Fr2H2Se [#15] was studied in r2SCAN+rVV10, where its electron effective mass equals 0.47 m₀.
TlCoScF6 [C2/m] was studied in r2SCAN+U, where its electron effective mass equals 1.60 m₀.
Within r2SCAN+rVV10, Cs2NaAlSb2 [#72] is found to have an electron effective mass of 0.57 m₀.
Within r2SCAN+rVV10, K2SrThTe4 [#10] is found to have an electron effective mass of 0.76 m₀.